Compound, Symmetry, System, Method, Remark, Substitution energy [eV]
Rh₂Mg, Fd-3m, "Ca_Mg defect, 1 in 8", DFT (PBEsol), -, -0.51
Zr3GeN, Cmcm, "C substituting for N, 1 in 6", DFT-LDA, doubtful: it includes the strain energy of another functional's geometry, 2.72